When the V_{S}[0] defect in a sheet of InS (36-atom cell) is calculated with DFT-PBEsol (remark: doubtful), the EA is 4.89 eV.
When the V_{Al}[0] defect (site 3 of 3) in ordered Ga0.5Al1.5O3 [R3, #146] (40-atom cell, from the pure elements) is calculated with DFT-PBEsol (remark: doubtful), the formation enthalpy is 12.23 eV.